Computed values

monoclinic hafnium oxide, interstitial nitrogen atom, charge 0, spin 1/2, about C1 symmetry, nucleus: Hf with 7 O at 2.09 to 2.29 Å and 1 N at 2.19 Å, 2.19 Å from the atom with the most spin
functional: DD-PBE0 on HSE06 geometries
remark: the isotropic part lacks core polarization
Hf-177 isotropic HFCC: -10.7 MHz
axial hyperfine constant b of hafnium-177 with A∥ = a + 2b: 0.73 MHz

hafnium silicate (space group I41/amd), silicon antisite on the hafnium site, charge -1, spin 1/2, about C1 symmetry, nucleus: Hf with 8 O at 2.07 to 2.27 Å, 6.85 Å from the atom with the most spin
functional: HSE06
remark: the isotropic part lacks core polarization
Hf-177 isotropic HFCC: 2.26 MHz
axial hyperfine constant b of hafnium-177 with A∥ = a + 2b: 0.13 MHz